Simulation summary

Formula  Symmetry  System  Functional  Remark  Result
MnRu₂Ga  R-3m, No. 166  +1.5% biaxial strain in the (10-10) plane, other dimensions held  r2SCAN meta-GGA  doubtful  energy relative to the unstrained structure 9.817 meV atom⁻¹
chalcopyrite silver indium diselenide  I-42d, No. 122  -0.5% biaxial strain in the (110) plane  OFR2  -  energy relative to the unstrained structure 0.338 meV atom⁻¹; half-trace of the in-plane stress tensor (compression negative) -0.351 GPa
Ca₂ZrSnS₆  P2₁/c, No. 14  +1.6% biaxial strain in the (001) plane, other dimensions held  PET-OMat-S (machine-learned potential)  -  energy relative to the unstrained structure 5.539 meV atom⁻¹; half-trace of the in-plane stress tensor (compression negative) 2.346 GPa
La₆AgAuO₁₂  C2/m, No. 12  -1.5% biaxial strain in the (001) plane  r2SCAN meta-GGA  -  energy relative to the unstrained structure 5.959 meV atom⁻¹; half-trace of the in-plane stress tensor (compression negative) -3.989 GPa
RuAl₂  I4/mmm, No. 139  -0.5% uniaxial strain along [001]  MACE-MPA-0 (machine-learned potential)  -  energy relative to the unstrained structure 0.280 meV atom⁻¹; uniaxial stress (+ tensile, − compressive) -1.313 GPa
B11 TiAg  -  -1.6% uniaxial strain along [110]  r2SCAN meta-GGA  -  energy relative to the unstrained structure 1.069 meV atom⁻¹; uniaxial stress (+ tensile, − compressive) -1.167 GPa
Magnéli phase tungsten violet oxide  -  +1.5% biaxial strain in the (001) plane, other dimensions held  r2SCAN meta-GGA  doubtful  energy relative to the unstrained structure 10.45 meV atom⁻¹
Mg₃Y₃RhCuZn  P-62c, No. 190  +2.25% shear strain between [1-100] and [11-20]  PET-MAD-S 1.6 (machine-learned potential)  -  energy relative to the unstrained structure 0.937 meV atom⁻¹; shear stress σs 0.604 GPa
BaPbTi₂O₆  Amm2, No. 38  +0.8% uniaxial strain along [010]  r2SCAN meta-GGA  -  energy relative to the unstrained structure 0.410 meV atom⁻¹; uniaxial stress (+ tensile, − compressive) 1.677 GPa
ZrRh6Al  P4/mmm  +2% biaxial strain in the (001) plane, other dimensions held  SevenNet-0 (machine-learned potential)  -  energy relative to the unstrained structure 14.62 meV atom⁻¹; half-trace of the in-plane stress tensor (compression negative) 7.592 GPa
Rb2CoF6  Fm-3m  -1.2% uniaxial strain along [001]  MACE-MPA-0 (machine-learned potential)  -  energy relative to the unstrained structure 0.290 meV atom⁻¹; uniaxial stress (+ tensile, − compressive) -0.410 GPa
UNi4Al  F-43m  +1% biaxial strain in the (001) plane  MACE-MPA-0 (machine-learned potential)  -  energy relative to the unstrained structure 1.449 meV atom⁻¹; half-trace of the in-plane stress tensor (compression negative) 1.674 GPa
RbGaHf₂O₆  P4/mmm, No. 123  +3% biaxial strain in the (110) plane  DFT (PBEsol)  doubtful: two programs disagree under PBEsol  energy relative to the unstrained structure 24.11 meV atom⁻¹
Zr₂TiPtS₈  P2/m, No. 10  +3.6% uniaxial strain along [010], other dimensions held  rev-vdW-DF2  -  energy relative to the unstrained structure 11.20 meV atom⁻¹; uniaxial stress (+ tensile, − compressive) 4.880 GPa
ordered GaAs₀.₂Sb₀.₈  I-4, No. 82  +1.5% biaxial strain in the (110) plane  r2SCAN meta-GGA  -  energy relative to the unstrained structure 4.038 meV atom⁻¹; half-trace of the in-plane stress tensor (compression negative) 1.616 GPa
HfWN₂  P-6, No. 174  +1.6% biaxial strain in the (10-10) plane, other dimensions held  MACE-MPA-0 (machine-learned potential)  -  energy relative to the unstrained structure 8.376 meV atom⁻¹; half-trace of the in-plane stress tensor (compression negative) 7.037 GPa
HfTiSi4  F222  +1.2% biaxial strain in the (001) plane  MACE-MPA-0 (machine-learned potential)  -  energy relative to the unstrained structure 4.219 meV atom⁻¹; half-trace of the in-plane stress tensor (compression negative) 3.597 GPa
CaIrO3-type iron sesquioxide  -  +2.4% biaxial strain in the (010) plane  DFT (PBEsol)  doubtful  energy relative to the unstrained structure 10.40 meV atom⁻¹; half-trace of the in-plane stress tensor (compression negative) 6.907 GPa
Zr₂TiPd₂Ni₂As₄  Pm, No. 6  +3% biaxial strain in the (001) plane, other dimensions held  DFT (PBEsol)  -  energy relative to the unstrained structure 26.72 meV atom⁻¹; half-trace of the in-plane stress tensor (compression negative) 8.254 GPa
Sr3BiO6  R-3  +1% uniaxial strain along [0001]  MACE-MPA-0 (machine-learned potential)  -  energy relative to the unstrained structure 0.453 meV atom⁻¹; uniaxial stress (+ tensile, − compressive) 0.862 GPa
ε-Au₃In  -  +1.5% shear strain between [010] and [100]  PET-MAD-S 1.6 (machine-learned potential)  -  energy relative to the unstrained structure 0.320 meV atom⁻¹; shear stress σs 0.350 GPa
hexagonal Gd2O3  P-3m1  +3.6% shear strain between [11-20] and [1-100]  rigid-ion Morse (force field)  -  energy relative to the unstrained structure 1.390 meV atom⁻¹; shear stress σs 0.832 GPa
bcc molybdenum  -  +2.4% uniaxial strain along [001], other dimensions held  PET-MAD-S 1.6 (machine-learned potential)  -  energy relative to the unstrained structure 8.374 meV atom⁻¹; uniaxial stress (+ tensile, − compressive) 7.089 GPa
La₁₂PdAuIn₄  P-62m, No. 189  -2.25% biaxial strain in the (0001) plane  PET-OMat-S (machine-learned potential)  -  energy relative to the unstrained structure 1.841 meV atom⁻¹; half-trace of the in-plane stress tensor (compression negative) -0.443 GPa